Calculations on N-site P (3-fold site) in Ca3TaNb3N8 (space group R-3m, #166) (12.5% P doping) with DFT-PBEsol yield a density of states N(E) averaged over approximately E_F ± 0.4 eV of 0.274 states/eV per atom.